First-principles data

1. intermetallic IrCu₅ (space group R32): DFT-r2SCAN volume per atom 12 Å3/atom
2. calcium zirconium bismuth oxide (Ca₂ZrBiO₆) (space group P2₁/c): DFT-PBEsol electronic density of states near the Fermi level (within about 0.4 eV) 0.212 states/eV per atom